{"formula": "gold chloride (AuCl3)", "sg": "P21/c, no. 14", "case": "+0.5% biaxial strain in the (001) plane", "xc": "HSE06+D3", "d_max from Au to its first coordination shell [Å]": 2.346}
{"formula": "intermetallic VAu", "sg": "P4/mmm, no. 123", "case": "+3% uniaxial strain along [001], other dimensions held", "xc": "r²SCAN", "d_max from Au to its first coordination shell [Å]": 2.858}
{"formula": "intermetallic RhAuCu4", "sg": "Pmmm, no. 47", "case": "-3% biaxial strain in the (001) plane", "xc": "r²SCAN", "d_max from Au to its first coordination shell [Å]": 2.916, "strain along the (001) plane normal [%]": 4.752}
{"formula": "gold indium antimonide (Au4InSb3)", "sg": "Cmmm, no. 65", "case": "-1.5% biaxial strain in the (010) plane", "xc": "r²SCAN", "d_max from Au to its first coordination shell [Å]": 2.897, "strain along the (010) plane normal [%]": 1.225}